ZrFeCo (#74) | r2SCAN meta-GGA | ρ_calc: 7.89 g/cm3 | decomposition energy ΔEd (compound minus competing phases): 47 meV per atom | atomisation energy per atom: 5.24 eV atom⁻¹ | Fermi-level density of states: 0.73 per eV per atom